With PBEsol, we obtain for TlInN2 in P3m1 (under biaxial strain of +1% in the (10-10) plane) a volume per atom of 16.5 Å³/atom.